{"formula": "Cs3Sn2PbI9", "sg": "P-3m1", "xc": "GGA-PBEsol", "remark": "doubtful: the cell and its end members may not have kept one structure", "enthalpy of mixing ΔH_mix from the Pm-3m end members CsSnI3 and CsPbI3 [meV atom⁻¹]": 0.896}